DFT results

According to r2SCAN+rVV10, the (001) face of Cu<sub>4</sub>Ni<sub>4</sub>Pd in I4/mmm (5.3 Å film) has an average DOS within approximately ±0.2 eV of the Fermi level of 0.876 states/eV per atom, a spin polarization near the Fermi level of -62.73 % and a largest single-site spin moment (m<sub>max</sub>) of 0.795 Bohr magnetons. At the hybrid DFT (HSE06) level, Zn<sub>4</sub>Ca<sub>3</sub> in Immm shows an average DOS within approximately ±0.2 eV of the Fermi level of 0.607 states/eV per atom.